First-principles data

compound & symmetry & case & method & remark & result & measured \\
\hline
corundum-type Ti2O3 & R-3c & (0001) surface, 7.0 Å film & r2SCAN & doubtful: it includes the strain energy of another functional's geometry & E_surf 1.84 J m-2 & - \\
PbFCl & Pmmn & neutral V_Cl defect, -2% biaxial (100) strain, 24-atom supercell, elemental reference states & r2SCAN+rVV10 & doubtful: it includes the strain energy of another functional's geometry & formation energy 4.08 eV & - \\
Pt2GeSi & Pmma & As_Ge defect, site fraction 1/8 & PBEsol & - & average DOS within approximately ±0.4 eV of the Fermi level 0.225 states/eV per atom & - \\
CuInAl & F-43m & (1 1 0) face, 6.5 Å slab & PBE & doubtful & average DOS within approximately ±0.2 eV of the Fermi level 0.434 states/eV per atom & - \\
Ge2SnSiO8 & P1 & - & PBE & - & theoretical density 3.526 g/cm³; mean nearest-neighbor separation 1.729 Å; a 5.117 Å; b-axis length 5.169 Å; c-axis lattice parameter 7.479 Å; average bond length from Si to its 4 closest atoms 1.639 Å & - \\
zinc-blende BeSe & F-43m & neutral V_Se defect, 54 atoms/cell & HSE06+D3(BJ) & - & calculated maximum bandgap in the neighbourhood of the Fermi energy 2.710 eV; calculated E_gap (HOMO-LUMO) 2.710 eV & undoped BeSe (adamantine, F-43m): band gap = 4.3 eV (300 K) \\
BiSbTe3 & - & neutral V_Te defect (next to 2 Bi and 1 Sb) in a sheet, 20 atoms/cell & PBEsol & - & height difference Δz between the highest and lowest atoms 7.381 Å; average outward movement of the atoms coordinating the defect site -0.076 Å; maximum displacement of a host atom from its unrelaxed position 0.201 Å & - \\
AlAs & - & (110) film, about 12 Å thick, with N for the outermost As & LDA & doubtful & electron work function 4.92 eV & - \\